r²SCAN+rVV10 gives orthorhombic CsNiPuS3 [Cmcm] an energy above hull (E_hull) of 0.0 meV per atom, a cohesive energy Ec of 4.61 eV per atom, a crystallographic density Dx of 5.76 g/cc and an energy of formation including the spin-orbit interaction of -1.504 eV per atom.